Simulation summary

Q: What does DFT (LDA) give for ordered Ge0.5Si3.5C (Imm2) (at 1.5 gigapascals)?
A: The D(E) averaged from about 0.2 eV below to about 0.2 eV above EF is 0.104 states/eV per atom.

Task: estimate the DFT-PBEsol result for ordered LaGe0.25Si0.75 (Pmm2) ((001) biaxial strain, ε = -0.75%).
Answer: D(E) averaged from about 0.2 eV below to about 0.2 eV above EF 0.881 states/eV per atom, strain energy 1.238 meV atom⁻¹ and mean in-plane normal stress in the tension-positive convention -1.098 GPa

Task: estimate the DFT (LDA) result for Ge2Mn6P (P-62m) (FM state).
Answer: D(E) averaged from about 0.2 eV below to about 0.2 eV above EF 0.869 states/eV per atom, spin polarisation in the vicinity of the Fermi level 61.54 % and largest on-site spin moment 2.463 μ_B

Q: What does DFT (LDA) give for ZrSi4C3Ge2 (Imm2)?
A: The D(E) averaged from about 0.2 eV below to about 0.2 eV above EF is 0.265 states/eV per atom.

Task: estimate the DFT-r2SCAN result for magnesium zinc silicide (MgZnSi) (P6_3/mmc).
Answer: D(E) averaged from about 0.2 eV below to about 0.2 eV above EF 0.124 states/eV per atom

Q: What does M06-SX give for AlGa2N2P (P3m1) (at 15 gigapascals)?
A: The D(E) averaged from about 0.2 eV below to about 0.2 eV above EF is 0.048 states/eV per atom.

Q: What does vdW-DF2 give for titanium zirconium oxide (Ti3ZrO) (Pm-3m)?
A: The D(E) averaged from about 0.2 eV below to about 0.2 eV above EF is 0.897 states/eV per atom, the isotropic shear modulus μ (Hill approximation) is 55.46 GPa, the Young's modulus (Voigt–Reuss–Hill average) is 145.3 GPa, the elastic modulus C11 is 174.3 GPa, the elastic modulus C12 is 103.6 GPa and the elastic modulus C44 is 74.95 GPa.

Task: estimate the mBEEF result for copper germanide (Cu6Ge) (R-3m) (at 4 gigapascals).
Answer: D(E) averaged from about 0.2 eV below to about 0.2 eV above EF 0.273 states/eV per atom

Task: estimate the DFT-PBEsol result for cobalt nickel tungsten phosphide (CoNiW2P4) (P-3m1) ([0001], [1-100] shear strain component = +3%).
Answer: D(E) averaged from about 0.2 eV below to about 0.2 eV above EF 0.317 states/eV per atom, strain energy 6.367 meV atom⁻¹ and shearing stress 5.240 GPa

Q: What does DFT-HSE06 give for La3LuPt4Sn2 (Amm2)?
A: The D(E) averaged from about 0.2 eV below to about 0.2 eV above EF is 0.376 states/eV per atom.

Q: What does PBEsol+D3(BJ) give for AuZn2Pb intermetallic (P4/mmm) (with the lattice vectors of AuZn2Ga)?
A: The D(E) averaged from about 0.2 eV below to about 0.2 eV above EF is 0.301 states/eV per atom and the Fermi-surface average of vF is 10.55 10⁵ m/s.

Task: estimate the DFT-PBEsol result for tantalum aluminum fluoride (TaAlF5) (Immm) (remark: doubtful: a missing or small moment may come from starting with too little spin, or none).
Answer: D(E) averaged from about 0.2 eV below to about 0.2 eV above EF 1.379 states/eV per atom